With PBE+D3, we obtain for Li₂PbAl [P4/mmm, no. 123] (remark: doubtful: the k-mesh, or the interpolation on it, may be too coarse) a DOS near E_F (about ±0.2 eV) of 0.279 states/eV per atom and a Fermi-surface average of v_F of 9.120 10⁵ m/s.